DFT results

Task: estimate the mBEEF result for Pd4CuIn5 (No. 156) (+2% isotropic strain within the (0001) plane).
Answer: electronic density of states near the Fermi level (within about 0.2 eV) 0.412 states/eV per atom

Q: What does SCAN give for AlB4Sb3As2 (No. 160)?
A: The electronic density of states near the Fermi level (within about 0.2 eV) is 0.173 states/eV per atom.

Q: What does MS-B86bl give for ErPdSb (F-43m)?
A: The electronic density of states near the Fermi level (within about 0.2 eV) is 2.591 states/eV per atom, the avg. Fermi velocity vF is 0.477 10⁵ m/s, the near-EF spin polarization is -94.74 % and the largest local spin magnetic moment μ_spin is 2.752 Bohr magnetons.

Q: What does r²SCAN+rVV10 give for HfVS3Te (No. 156)?
A: The electronic density of states near the Fermi level (within about 0.2 eV) is 0.399 states/eV per atom, the near-EF spin polarization is 75.99 % and the largest local spin magnetic moment μ_spin is 1.531 Bohr magnetons.